DFT results

## ordered Ge2PBr0.5Cl0.5, tellurium on the chlorine site in a sheet, on 1 of 4 sublattice sites
PBEsol results
remark: doubtful: the moment doesn't fit the electron count, so bands are partly filled on this k-mesh
net spin magnetisation per cell: 0.555 μB
maximum atom-resolved spin moment: 0.075 μB

## Na2NiO2 [Immm], neutral Ni vacancy, 35-atom cell
PBEsol results
net spin magnetisation per cell: 2 μB
maximum atom-resolved spin moment: 0.338 μB

## Ba3Sr3P4O16 [C2/m], N substituting for O (site 1 of 6), 1 in 16
LDA results
net spin magnetisation per cell: 1 μB
maximum atom-resolved spin moment: 0.628 μB

## In2Ga6Se5S3 [P3m1], neutral In-on-S antisite (site 2 of 3), 48-atom cell
LDA results
remark: doubtful
net spin magnetisation per cell: 0.000 μB
maximum atom-resolved spin moment: 0.000 μB

## Na3As-type sodium antimonide, germanium on the antimony site, on 1 of 6 sublattice sites
BLYP+D3(BJ) results
net spin magnetisation per cell: 0.999 μB
maximum atom-resolved spin moment: 0.442 μB

## Pb2SnTiO6 [R3m, No. 160], bismuth on the lead site (site 2 of 2), on 1 of 6 sublattice sites
LDA results
remark: doubtful
net spin magnetisation per cell: 0.000 μB
maximum atom-resolved spin moment: 0.000 μB

## ordered Ga0.75Al0.25N [Pm, No. 6], silicon on the nitrogen site (site 3 of 4), on 1 of 16 sublattice sites
LDA results
remark: doubtful: the moment doesn't fit the electron count, so bands are partly filled on this k-mesh
net spin magnetisation per cell: 0.730 μB
maximum atom-resolved spin moment: 0.121 μB

## ordered Si0.5Ge2.5N4 [Pm, No. 6], neutral nitrogen monovacancy (site 7 of 8), 28 atoms per supercell
rSCAN results
remark: doubtful: the moment doesn't fit the electron count, so bands are partly filled on this k-mesh
net spin magnetisation per cell: 0.501 μB
maximum atom-resolved spin moment: 0.074 μB

## In2Ga3AlN6 [P3m1, No. 156], neutral gallium monovacancy (site 1 of 3), 36 atoms per supercell
r2SCAN results
remark: doubtful: the moment doesn't fit the electron count, so bands are partly filled on this k-mesh
net spin magnetisation per cell: 2.75 μB
maximum atom-resolved spin moment: 0.601 μB

## ordered BaZr0.5Ti0.5O3 [Fm-3m, No. 225], neutral barium monovacancy, 30 atoms per supercell
SCAN results
net spin magnetisation per cell: 2 μB
maximum atom-resolved spin moment: 0.138 μB

## MgZnSiO4 [Imma], Au substituting for Mg, 1 in 4
AM05 results
remark: doubtful: the moment doesn't fit the electron count, so bands are partly filled on this k-mesh
net spin magnetisation per cell: 0.501 μB
maximum atom-resolved spin moment: 0.197 μB

## ScGa3O6 [R3], neutral Ga vacancy (site 3 of 3), 40-atom cell
PBE results
net spin magnetisation per cell: 2.998 μB
maximum atom-resolved spin moment: 0.414 μB

## ordered WSe1.5Te0.5 [P3m1, No. 156], antimony on the tellurium site, on 1 of 4 sublattice sites
PBEsol results
remark: doubtful: the moment doesn't fit the electron count, so bands are partly filled on this k-mesh
net spin magnetisation per cell: 0.528 μB
maximum atom-resolved spin moment: 0.086 μB

## ordered In0.5Ga0.5AlO3 [Cm, No. 8], mercury on the indium site, on 1 of 4 sublattice sites
r2SCAN results
net spin magnetisation per cell: 1 μB
maximum atom-resolved spin moment: 0.269 μB

## Pb2HfTiO6 [Pmm2], neutral Ti-on-Pb antisite, 30-atom cell
PBEsol results
net spin magnetisation per cell: 2 μB

## Mo4SSe7 [P3m1], neutral Mo vacancy (site 4 of 4), 36-atom cell
LDA results
remark: doubtful: the moment doesn't fit the electron count, so bands are partly filled on this k-mesh
net spin magnetisation per cell: 0.655 μB
maximum atom-resolved spin moment: 0.106 μB

## wurtzite aluminum nitride, neutral interstitial aluminum, 48 atoms per supercell
PBE results
net spin magnetisation per cell: 1 μB
maximum atom-resolved spin moment: 0.301 μB

## NaInF4 [R-3m, No. 166], cadmium on the indium site, on 1 of 4 sublattice sites
PW91 results
net spin magnetisation per cell: 0.999 μB
maximum atom-resolved spin moment: 0.171 μB

## ordered GeS0.5Te0.5 [Pm, No. 6], aluminum on the germanium site (2-fold site), 1 in every 16, with +0.8% equibiaxial strain parallel to (001) in the ordered crystal's frame
RPBE results
remark: doubtful: the moment doesn't fit the electron count, so bands are partly filled on this k-mesh
net spin magnetisation per cell: 0.608 μB
maximum atom-resolved spin moment: 0.075 μB

## MgZn2Se3 [P3m1, No. 156], neutral magnesium monovacancy, 24 atoms per supercell
LDA results
remark: doubtful: the moment doesn't fit the electron count, so bands are partly filled on this k-mesh
net spin magnetisation per cell: 0.778 μB
maximum atom-resolved spin moment: 0.160 μB

## SnSiO4 [Cmmm], N substituting for O (3-fold site), 1 in 16
PBE results
net spin magnetisation per cell: 1 μB
maximum atom-resolved spin moment: 0.507 μB

## IGZO (InGaZnO4) [R3m, No. 160], mercury on the gallium site, on 1 of 4 sublattice sites
RPBE results
remark: doubtful: a missing or small moment may come from starting with too little spin, or none
net spin magnetisation per cell: 0.000 μB
maximum atom-resolved spin moment: 0.000 μB

## In3As2Sb [I-4m2], Ge substituting for Sb, 1 in 5
revPBE results
remark: doubtful
net spin magnetisation per cell: 0.347 μB
maximum atom-resolved spin moment: 0.072 μB

## InB5N6 [Cm, No. 8], carbon on the nitrogen site (site 4 of 4), 5.56% C-doped
rev-vdW-DF2 results
net spin magnetisation per cell: 1 μB
maximum atom-resolved spin moment: 0.299 μB

## Ga6Al2TeSe7 [P3m1], Si substituting for Al (site 2 of 2), 16.7% Si
PBE+D3(BJ) results
remark: doubtful
net spin magnetisation per cell: 0.490 μB
maximum atom-resolved spin moment: 0.068 μB

## α-sodium metaaluminate, neutral aluminum monovacancy, +1.2% biaxial strain in the (0001) plane of the ordered structure, 28-atom supercell
LDA results
net spin magnetisation per cell: 3 μB
maximum atom-resolved spin moment: 0.331 μB

## BeZnO2 [I-42d, No. 122], gold on the beryllium site, on 1 of 8 sublattice sites
PBE results
net spin magnetisation per cell: 1 μB
maximum atom-resolved spin moment: 0.233 μB

## bridgmanite (magnesium metasilicate) [Pnma, No. 62], neutral silicon monovacancy, 40 atoms per supercell
LDA results
net spin magnetisation per cell: 4.001 μB
maximum atom-resolved spin moment: 0.376 μB

## ordered LiBa0.5Sr0.5F3 [P4/mmm, No. 123], cadmium on the lithium site, 25% Cd-doped
PBEsol results
net spin magnetisation per cell: 1 μB
maximum atom-resolved spin moment: 0.244 μB

## Na3SbO3 [I-43m, No. 217], neutral sodium monovacancy, 28 atoms per supercell
PBEsol results
net spin magnetisation per cell: 0.994 μB
maximum atom-resolved spin moment: 0.077 μB

## monoclinic hafnium dioxide [P21/c, No. 14], copper on the hafnium site, on 1 of 8 sublattice sites
revPBE results
net spin magnetisation per cell: 1.005 μB
maximum atom-resolved spin moment: 0.356 μB

## β-magnesium silicide, neutral magnesium monovacancy, 24 atoms per supercell
TASK results
remark: doubtful
net spin magnetisation per cell: 0.207 μB
maximum atom-resolved spin moment: 0.014 μB